Computed values

r2SCAN+D4 gives Ti3Se2S4 [C2/m] a bulk modulus of 36 GPa.
r2SCAN+U gives Gd3YV4O16 [C222] a shear modulus of 50 GPa and a Young's modulus of 133 GPa.
r2SCAN+rVV10 gives VSbO5 [C2/c] a computed band gap of 2.4 eV.
r2SCAN predicts that Ni2Ga3 [P-3m1] has a density of 7.98 g/cm³, an energy above competing phases of -36 meV/atom, a cohesive energy of 3.99 eV/atom and a states at Fermi level of 0.26 per eV per atom.
r2SCAN gives Y4Ga2O9 [P21/c] a magnetic moment of 0.0 μB per atom.
HSE06 gives CaPbTi2O6 [P4/mmm] a formation energy of -2.8 eV per atom.
HSE06+D3 gives chalcopyrite LiGaTe2 [I-42d] a volume of 28 Å³ per atom.
r2SCAN+rVV10 predicts that Cs6HfS4 [P63mc] has a ratio of the second-greatest to the greatest of the three principal plasma energies of 0.91, a share of sunlight that a flat surface absorbs of 84 %, a transmittance of daylight through a film 10 nm thick of 90 %, a plasmonic quality −ε1/ε2 at 633 nm of 0.00, a reflectance at 633 nm of 9 % and a contrast of the reflectance between polarisations at 633 nm of 1 points.
r2SCAN predicts that a (01-15) slab of TiNb2C2 [R-3m] has a work function of 4.3 eV.
r2SCAN gives Zn2SiTe4 [I-42m] a computed band gap of 1.7 eV.
r2SCAN predicts that Sc7Co2Te2 [Imm2] has a magnetic moment of 0.0 μB per atom.
DD-r2SCANH gives BeSO4 [I-4] an excess of the least direct gap over the band gap by DD-r2SCANH of 0.22 eV.
Boltzmann equation in the hybrid HSE06 gives CaMg2Ga2N4 [P42/m] (temperature: 300) a mean lattice thermal conductivity at 300 K by the Boltzmann equation in HSE06 of 5.76 W/(m K), a lattice thermal conductivity in its worst direction at 300 K by the Boltzmann equation in HSE06 of 3.69 W/(m K), a ratio of the best direction's lattice thermal conductivity to the worst's at 300 K by the Boltzmann equation in HSE06 of 2.68, a mean width of the phonons, as a share of their frequency, in HSE06 at 300 K of 1.8 % and a share of the lattice thermal conductivity that is tunnelling between modes in HSE06 at 300 K of 7.00 %.
HSE06 predicts that MgZn2Se3 [Cmc21] has a computed band gap of 2.9 eV.
r2SCAN+rVV10 predicts that Hf2Te3S3 [Pm] has a bulk modulus of 33 GPa.
Eliashberg theory (on r2SCAN's linear response, with PBEsol's spin-orbit correction) gives Sc6MgIr5 [Immm] a Sommerfeld coefficient γ in r2SCAN, with any correction for spin-orbit coupling of 9.88 mJ/(mol K²), a superconducting temperature by anisotropic Eliashberg theory in r2SCAN, with any correction for spin-orbit coupling of 0.0 K, an electron-phonon coupling λ of 0.13, a superconducting temperature by isotropic Eliashberg theory of 0.0 K, a product of λ and the phonons' mean square energy in r2SCAN, with any correction for spin-orbit coupling of 91 meV² and a logarithmic mean energy of the phonons that couple in r2SCAN, with any correction for spin-orbit coupling of 20.7 meV.